First-principles data

formula  case  functional  r(Si–O_leaving) [angstrom]
third intermediate in the aqueous cleavage of the Si-O bond of Si(NH2)(OH)2-OSiH3 (a cluster model of silicon oxynitride) by HO2⁻ (keeping its O-O bond)  3 further explicit waters, etchant at 1 mol/L, associative path; at this point: adduct  B3LYP-D4/C-PCM  1.779